According to r²SCAN+rVV10, the reaction Ru(tmm)(CO)3 → C7H5O3Ru* + H* (by C-H scission; Ru(tmm)(CO)3 = tricarbonyl(trimethylenemethane)ruthenium) at a full inhibitor layer of trimethoxy(propyl)silane (bound by Si(nPr)(OMe)3 → SiC5H13O2* + CH2O* + ½ H2; 2.0 per nm²), less one molecule per cell, on bare W(110) slab (1.48 nm² cell) (remark: the reference layer relaxed to a lower form) has an atoms-in-molecules (AIM) charge of the reacting C atom at the transition state of -0.62 e and an atoms-in-molecules (AIM) charge of the reacting H atom at the transition state of -0.15 e.